Computed values

At the PBE0-D3(BJ)//ωB97X-D3(BJ) level, the gas-phase dissociative ionization e⁻ + CoH(iPr-amd) → Co(iPr-amd)⁺ + H + 2 e⁻ (iPr-amd: N,N'-diisopropylacetamidinato) (remark: not checked against measurements) shows a thermochemical threshold energy at 0 K of 8.77 eV. At the CCSD(T)//ωB97X-D3(BJ) level, the gas-phase dissociative ionization e⁻ + TaFCl4 → TaFCl3⁺ + Cl + 2 e⁻ (remark: not checked against measurements) shows a thermochemical threshold energy at 0 K of 11.04 eV. According to B2GP-PLYP-D3(BJ)//ωB97X-D3(BJ), the gas-phase dissociative electron attachment e⁻ + MoCl(NCMe)2 → MoCl(NCMe)⁻ (rearranged) + MeCN (NCMe: acetonitrile) (remark: not checked against measurements) has a thermochemical threshold energy at 0 K of 0.65 eV. At the CCSD(T)//ωB97X-D3(BJ) level, the gas-phase dissociative electron attachment e⁻ + BPhCl2 → BPhCl + Cl⁻ (remark: not checked against measurements) shows a thermochemical threshold energy at 0 K of 1.69 eV. At the CCSD(T)//ωB97X-D3(BJ) level, the electron-induced heterolytic dissociation FeI(CO)3 → FeI(CO)2⁻ + CO⁺ in the gas phase (remark: not checked against measurements; some of this molecule's thresholds have a large triples correction; a ground state's spin is unsure) shows a thermochemical threshold energy at 0 K of 12.77 eV. According to PBE0-D3(BJ)//ωB97X-D3(BJ), the gas-phase dissociative ionization e⁻ + TeMe(OSiMe3) → Te(OSiMe3)⁺ + CH3 + 2 e⁻ (remark: not checked against measurements) has a thermochemical threshold energy at 0 K of 10.04 eV. At the B2GP-PLYP-D3(BJ)//ωB97X-D3(BJ) level, the gas-phase ion-pair formation e⁻ + GeMe2(NMe2) → GeMe2⁻ + NMe2⁺ (rearranged) + e⁻ (remark: not checked against measurements) shows a thermochemical threshold energy at 0 K of 7.33 eV. At the CCSD(T)//ωB97X-D3(BJ) level, the gas-phase dissociative electron attachment e⁻ + ZnEt(iPr) → ZnEt⁻ + iPr (remark: not checked against measurements) shows a thermochemical threshold energy at 0 K of 1.94 eV.